DFT results

ZrCuSi in Pnma
functional: DFT-r2SCAN
ΔEf: -0.7 eV atom⁻¹

RbTaO3 in R-3
functional: r2SCAN+rVV10
ΔEf: -2.9 eV atom⁻¹

Li2MgSiO4 in I-4
functional: DFT-r2SCAN
ΔEf: -2.8 eV atom⁻¹

Ba2CoO4 in Cmcm
functional: DFT-r2SCAN
ΔEf: -2.2 eV atom⁻¹

CeNiPt4 in P-6m2
functional: DFT-r2SCAN
ΔEf: -0.7 eV atom⁻¹

K2HgSnPo4 in I-42m
functional: r2SCAN+rVV10
ΔEf: -0.5 eV atom⁻¹

O1-LiTiS2
functional: DFT-r2SCAN
ΔEf: -1.6 eV atom⁻¹

GeSbAsTe in Pm
functional: vdW-DF3-opt2
ΔEf: 0.0 eV atom⁻¹

Y3Hg2Ga4 in P-62m
functional: DFT-r2SCAN
ΔEf: -0.6 eV atom⁻¹

HfNbV4 in F-43m
functional: DFT-PBE
ΔEf: 0.0 eV atom⁻¹

CrBe3 in P63/mmc
functional: DFT-r2SCAN
ΔEf: 0.0 eV atom⁻¹

CsNaRh4As4 in P4/mmm
functional: DFT-r2SCAN
ΔEf: -0.7 eV atom⁻¹

Na3NiF6 in P-1
functional: r2SCAN+U
ΔEf: -2.6 eV atom⁻¹

YAuSn in R3m
functional: r2SCAN+rVV10
ΔEf: -0.9 eV atom⁻¹

AuAlS2 in P63/mmc
functional: DFT-r2SCAN
ΔEf: -0.9 eV atom⁻¹

NbTe2 in R-3m
functional: r2SCAN+rVV10
ΔEf: -0.5 eV atom⁻¹

Ca2CoFeO6 in P21/c
functional: r2SCAN+U
ΔEf: -2.1 eV atom⁻¹

Cu2MgO4 in P42/m
functional: DFT-r2SCAN
ΔEf: -1.1 eV atom⁻¹

Cs2Cr7As6 in C2/m
functional: DFT-PBE
ΔEf: -0.2 eV atom⁻¹

As4TeSeS3 in P21
functional: r2SCAN+D4
ΔEf: -0.1 eV atom⁻¹

NdMg in Pm-3m
functional: DFT-r2SCAN
ΔEf: -0.1 eV atom⁻¹

CdCN2 in R-3m
functional: DFT-HSE06
ΔEf: 0.1 eV atom⁻¹

Ti2FeNiSb2 in R3m, non-spin-polarized
functional: DFT-PBE
ΔEf: -0.6 eV atom⁻¹

SrLa2Au3Te3 in P-62m
functional: DFT-PBE
ΔEf: -1.0 eV atom⁻¹

L21 SmAu2In
functional: DFT-r2SCAN
ΔEf: -0.8 eV atom⁻¹

K4O(O2) in C2/m
functional: DFT-r2SCAN
ΔEf: -1.2 eV atom⁻¹

ReCoGa4 in F222
functional: DFT-r2SCAN
ΔEf: -0.1 eV atom⁻¹

La12Ni2Pb3 in I4/mmm
functional: DFT-r2SCAN
ΔEf: -0.4 eV atom⁻¹

Lu5Os3Ir8B2 in C2/m, non-spin-polarized
functional: DFT-r2SCAN
ΔEf: -0.7 eV atom⁻¹

EuNiGa4 in Cmcm
functional: DFT-r2SCAN
ΔEf: -0.5 eV atom⁻¹

Cd2Os(CN)6 in R-3
functional: DFT-r2SCAN
ΔEf: 0.2 eV atom⁻¹

Cs2Ni2CrS4 in Cmcm
functional: DFT-PBE
ΔEf: -0.8 eV atom⁻¹